According to MACE-MPA-0+D3(BJ) (machine-learned potential), WSSe (No. 164) has a formation energy of -0.76 eV atom⁻¹.
According to PET-MAD-S 1.6+D3(BJ) (machine-learned potential), InGaAlN3 (No. 156) has a formation energy of -0.76 eV atom⁻¹.
According to revPBE, WC-type VN (No. 187) has a formation energy of -1.04 eV atom⁻¹. In experiments on VN (Fm-3m), the formation enthalpy is -217.5 kJ/mol (298 K).
At the DFT (PBEsol) level, Pd3Bi2CuSn2 (No. 25) shows a formation energy of -0.14 eV atom⁻¹.
At the MACE-MPA-0+D3(BJ) (machine-learned potential) level, SnSiO4 (No. 3) shows a formation energy of -2.27 eV atom⁻¹.
At the DFT (PBEsol) level, Pb2Sb2O5 (No. 164) (remark: doubtful: it includes the strain energy of another functional's geometry) shows a formation energy of -0.90 eV atom⁻¹.
At the DFT-LDA level, Ti3Hf2C2N3 (Imm2) (remark: doubtful: it includes the strain energy of another functional's geometry) shows a formation energy of -1.64 eV atom⁻¹.
According to DFT (PBE), Cs2LuTa2O8 (No. 123) has a formation energy of -2.43 eV atom⁻¹.
At the DFT (PBEsol) level, Ga5AlAsSb5 (No. 25) shows a formation energy of -0.15 eV atom⁻¹.
According to MACE-MPA-0 (machine-learned potential), Ni5Au2 (No. 12) has a formation energy of 0.11 eV atom⁻¹.
According to DFT (PBE), Ru4GeV (No. 174) has a formation energy of 0.03 eV atom⁻¹.
According to rev-vdW-DF2, B3N2Sb (P-6m2) has a formation energy of 1.45 eV atom⁻¹.